First-principles data

Formula; Space group; Case; Method; Remark; Result
amorphous In-Ga oxide (In:Ga = 3:1); -; "O atom (bonded to 3 In; 3.39 Å from the defect) at interstitial H (charge -1; as H on metal; nearest metals In at 1.9 Å, In at 2.0 Å, Ga at 3.0 Å, In at 3.1 Å and In at 3.4 Å)"; LAK on r2SCAN geometries; "such values missed their lab check; a learned potential made the glass; usually not the lowest form at this charge; includes a lasting rearrangement of the glass"; ¹⁷O quadrupolar coupling constant C_Q 4.34 MHz
dimer-reconstructed Si0.5Ge0.5(100) bearing OH on Si and H on Ge in all dimers, in an alternating left-right pattern along the row; -; "C atom (in C5H8O2; bonded to O and 2 C, and to Ge of the surface) of reacted acetylacetone (enol) (inserted into a surface Ge-Si bond), at a coverage of 0.82/nm²"; HSE06 ΔSCF on r2SCAN+rVV10 geometries; "one random arrangement of the alloy; other products may be lower"; C 1s core-electron binding energy (CEBE) from the adsorbate-free substrate's vacuum level on a scale anchored to one measured line 290.56 eV
amorphous SiO2 film surface with an areal OH density of 4.1/nm²; -; "reaction MeSH → SMe* + H* (by S-H scission, opening one of the surface's Si-O bonds; MeSH = methanethiol), 1.45 nm² periodic slab, gas held at 10 Pa"; transition-state theory on rev-vdW-DF2//r2SCAN+rVV10; "this method missed its lab check on sticking probabilities; a lower path may exist; one patch of a glass that a learned potential made; the slab has a lower form; with estimated vibrations"; common logarithm of the forward reaction rate coefficient (per second, from the adsorbed state) at 250 °C -3.6
Al2Ti; Cmmm; Al-Ti divacancy, with the a axis shorter than b; RPBE; "the same calculation in r2SCAN missed its lab check on diffusion in compounds; a lower path may exist"; "a-axis diffusion barrier 1.36 eV; Ea for diffusion ∥ a, including the formation energy, stoichiometric material at 300 °C 4.09 eV; migration barrier along the a axis relative to the lowest metastable state on the path 0.95 eV; migration energy along the b axis 1.37 eV; b-axis diffusion activation energy, E_f + Em, stoichiometric crystal at 300 °C 4.10 eV; migration energy Em (∥ c) 1.59 eV"